Simulation summary

GGA-PBEsol predicts that a free-standing 2D crystal of zirconium(IV) selenide has a mh* (harmonic average over directions) of 0.162 m_0.